| formula | symmetry | experiment | method | K0 [GPa] |
|---|---|---|---|---|
| Ag₂YInSe₄ | I4̄ | - | LDA | 58 |
| Mn₂Fe₅Co | Amm2 | - | MEAM (force field) | 172 |
| InCuNiSn | Pmm2 | - | PET-OMat-S (machine-learned potential) | 79 |
| MgBa₂TeO₆ | Fm3̄m | - | MACE-MPA-0 (machine-learned potential) | 104 |
| Ca₂PBr | P6̄m2 | - | LDA | 40 |
| MnCo₃ | R3̄m | - | PET-OMat-S (machine-learned potential) | 155 |
| Mo | Im-3m | bulk modulus = 261 GPa (fiber) | PBE | 259 |
| B2 nickel monoaluminide | - | bulk modulus = 166 GPa | PBE | 161 |